Computed values

Hf4C2AsS (space group P-6m2) by GGA-PBEsol => bulk modulus 185 GPa
Ta4V4GaGe3 (space group P2/m) by PET-OMat-S (machine-learned potential) => bulk modulus 184 GPa
BaGa4O7 (space group P63/m) by r²SCAN => bulk modulus 150 GPa
Sc3Te (space group Cmcm) by GGA-PBEsol => bulk modulus 71 GPa
MgSnP (space group R-3m) by PET-MAD-S 1.6 (machine-learned potential) => bulk modulus 53 GPa
MnFeNi2 (space group Pmmm) by PET-OMat-S (machine-learned potential) (remark: not the ground state; doubtful: it relaxed to a cell whose proportions differ from the given one's by over 8%) => bulk modulus 129 GPa
Ba3Sr3Sn2PbGe3 (space group C2) by PET-OMAD-S (machine-learned potential) => bulk modulus 30 GPa
AlSCl (space group P3m1) by r2SCAN+D3(BJ) => bulk modulus 29 GPa
LaNiGe (space group P63/mmc) by GGA-PBEsol => bulk modulus 95 GPa
NiMoO4 (space group Cmcm) by PET-OMat-S (machine-learned potential) => bulk modulus 65 GPa
FeNi3Ga12 (space group Amm2) by MACE-MPA-0 (machine-learned potential) => bulk modulus 84 GPa
NbIrPb (space group F-43m) by r²SCAN => bulk modulus 172 GPa
Co2B (space group I4/mmm) by MACE-MPA-0 (machine-learned potential) => bulk modulus 213 GPa
Mg4NbPd5 (space group P4/mmm) by GGA-PBEsol => bulk modulus 121 GPa
In2GaAlO6 (space group R-3) by GGA-PBEsol => bulk modulus 158 GPa
RbKNaReO4 (space group I-4) by MACE-MPA-0 (machine-learned potential) => bulk modulus 35 GPa